We ran PET-OMat-S (machine-learned potential) on Ag2SnGeTe4 (Fmm2) and found that its volume per atom is 33.8 Å³ per atom.